Simulation summary

DFT-LDA gives Si2N2O (space group Cmc21) (+1% biaxial strain in the (001) plane) an energy relative to the unstrained structure of 2.551 meV per atom and a mean biaxial stress (tension positive) of 3.511 GPa. PET-OMat-S (machine-learned potential) predicts that hexagonal magnesium dibromide (space group P6_3/mmc, no. 194) has a cell volume per atom of 32.3 A^3/atom. DFT-LDA predicts that anatase-type stannic oxide has an a-axis length of 3.979 Å, a lattice parameter c of 10.21 Å, a ρ of 6.194 g/cc, an average nearest-neighbor distance of 2.047 Å, a minimum first-shell distance around O of 2.047 Å and a longest O–neighbour distance in the first coordination sphere of 2.072 Å. When SnO2 (cassiterite, P42/mnm) is measured, the density is 6.9 g/cm³ (specific gravity). DFT (PBEsol) gives tetragonal Co4 Cu1 Ni3 (space group P-4m2, no. 115) a formation enthalpy of 0.04 eV atom⁻¹. MACE-MPA-0 (machine-learned potential) gives orthorhombic Cd1 S1 Se1 Zn1 (space group Pmc2_1, no. 26) (+1.2% uniaxial strain parallel to [010]) a cell volume per atom of 25.0 A^3/atom. rev-vdW-DF2 gives trigonal In4 S1 Se3 (space group P-3m1, no. 164) (P-3m1 ordering, 0% unlike pairs) an E − E(P3m1 ordering) of -0.307 meV per atom. DFT-LDA gives tetragonal gallium(III) antimonide (space group I-4m2, no. 119) (-0.75% uniaxial strain parallel to [110]) a cell volume per atom of 22.1 A^3/atom. PET-OMat-S (machine-learned potential) predicts that orthorhombic Ni1 Pd1 Si2 (space group Pmm2, no. 25) (-2.25% strain along the [001] axis, no transverse cell relaxation) (remark: doubtful) has an energy relative to the unstrained structure of 6.628 meV per atom and a σ (uniaxial, tension positive) of -7.780 GPa. r2SCAN meta-GGA gives tetragonal BST 50/50 (space group P4mm, no. 99) (-1.6% isotropic strain within the (001) plane) a cell volume per atom of 12.3 A^3/atom. HSE06 hybrid DFT predicts that a 2D sheet of copper(II) oxide (cell parameters taken from SnO) has a calculated bandgap energy of 0.00 eV. DFT (PBEsol) gives monoclinic Hf2 Si4 Ta1 Ti1 (space group Pm, no. 6) a ρ of 9.232 g/cc, an average nearest-neighbor distance of 2.518 Å, an a-axis length of 5.097 Å, a b lattice parameter of 3.709 Å, a lattice parameter c of 6.642 Å and an interaxial angle β in the conventional cell of 90.04 deg. r2SCAN meta-GGA predicts that hexagonal C2 Mo1 (space group P6_3/mmc, no. 194) (cell parameters taken from MoB2) has a N(E) within ~0.4 eV of E_F of 0.492 states/eV per atom. WC gives tetragonal Al1 Ga1 Sb2 (space group P-4m2, no. 115) (+3% strain along the [110] axis, no transverse cell relaxation) (remark: doubtful: the gap is so narrow that the bands may be crossed or inverted) a calculated smallest valence-to-conduction band gap at the same k-point of 0.045 eV. AM05 predicts that SnSi3O8 (space group C2/m) has a calculated bandgap energy of 3.41 eV. DFT (PBEsol) predicts that orthorhombic Na2 O3 V1 (space group Cmc2_1, no. 36) has a maximum local spin moment of 0.883 μ_B. PET-OMAD-S (machine-learned potential) gives rhombohedral As1 Br1 Na1 Y1 (space group R3m, no. 160) (-2% isotropic strain within the (0001) plane) an energy relative to the unstrained structure of 5.654 meV per atom and a mean biaxial stress (tension positive) of -1.760 GPa. optB88-vdW gives trigonal Cd1 Hg1 S2 (space group P3m1, no. 156) a frequency of the lowest Γ-point optical mode (negative values denote imaginary frequencies) of 26.22 cm⁻¹. GFN1-xTB (tight binding) gives PbSi4C7 (space group P-6) (at 3 GPa) a calculated smallest valence-to-conduction band gap at the same k-point of 0.564 eV. r2SCAN meta-GGA gives MgZrO3 (space group Cm) (-1.2% biaxial strain in the (001) plane) a longest Zr–neighbour distance in the first coordination sphere of 2.288 Å and a lattice strain perpendicular to the (001) planes of 1.083 %. Stillinger-Weber (force field) gives a 2D sheet of S5 Se1 W3 (uniaxial strain of +2.25% parallel to the shortest primitive vector, no Poisson relaxation) an energy relative to the unstrained structure of 5.595 meV per atom and a uniaxial membrane stress (negative in compression) of 2.718 N/m. DFT (PBE) predicts that rhombohedral Co1 Cr1 O3 (space group R32, no. 155) has a formation enthalpy of -1.51 eV atom⁻¹. r2SCAN meta-GGA gives InAlTe3 (space group P63/mmc) (remark: doubtful) a N(E) within ~0.2 eV of E_F of 0.055 states/eV per atom. PET-MAD-S 1.6 (machine-learned potential) predicts that tetragonal Ge1 Hf1 Li1 (space group I4/mmm, no. 139) has a G_VRH of 60.42 GPa, an isotropic Young's modulus in the Voigt–Reuss–Hill (VRH) scheme of 145.4 GPa, an elastic modulus C11 of 157.2 GPa, an elastic modulus C12 of 85.58 GPa, an elastic modulus C13 of 28.96 GPa and an elastic modulus C33 of 144.8 GPa. PET-OMat-S (machine-learned potential) gives a 2D sheet of Mo1 Se4 W1 (both in-plane lattice constants changed by +1%) an energy relative to the unstrained structure of 2.515 meV per atom and an average in-plane stress (tensile positive) of 1.243 N/m.